Calculations on CH2O2F2·HF (P-1) with r2SCAN0 yield a net magnetic moment of 0.00 μB/atom. Calculations on KFe2As2 (#139) with r²SCAN yield a largest atomic moment of 2.94 μB and a magnetisation of 0.00 T.